Computed values

InAlRhIrFe2Hf2 [I2_12_12_1] by HSE12 => V/N 15.1 A^3/atom
CoNi4Al3 [Cmmm] by GGA-PBEsol => average distance from Ni to its 8 nearest neighbors 2.487 Å
CsPS3 [Immm], neutral V_S defect (4-fold site), supercell of 40 atoms by r²SCAN => average outward movement of the atoms coordinating the defect site -0.044 Å, maximum change in position of a host atom 0.601 Å
ZnAg3Cu3Ni [Amm2] by GGA-PBEsol => average DOS within approximately ±0.4 eV of the Fermi level 0.367 states/eV per atom, alloy formation enthalpy from the P4/mmm parent compounds NiCu6Zn and NiAg6Zn 54.36 meV atom⁻¹